Simulation summary

Crystal	Case	Theory	Remark	Segregation energy at the most stable site, relative to a substitutional site in bulk Mo (negative = favorable segregation) [eV]
Ge at the Σ13 (431)[-111] STGB in bcc Mo	solute concentration at the boundary of 1 atom/1.01 nm²	RPBE	the same calculation in r2SCAN missed its lab check	-0.63